## ordered Ba0.25Sr0.75ClF (I4mm, tetragonal)
SevenNet-0 (machine-learned potential) results
lowest optical-branch frequency at the BZ center (negative for an imaginary mode): 51.97 cm^-1

## CrB-type YSi, under uniaxial strain of -0.8% in the [100] direction
DFT-PBEsol results
lowest optical-branch frequency at the BZ center (negative for an imaginary mode): 152.9 cm^-1

## SrNbNO2 (Ima2, orthorhombic)
PET-OMAD-S (machine-learned potential) results
lowest optical-branch frequency at the BZ center (negative for an imaginary mode): -73.03 cm^-1

## Ag2HgSnS2Te2 (Fmm2, orthorhombic)
PET-OMAD-S (machine-learned potential) results
lowest optical-branch frequency at the BZ center (negative for an imaginary mode): 20.54 cm^-1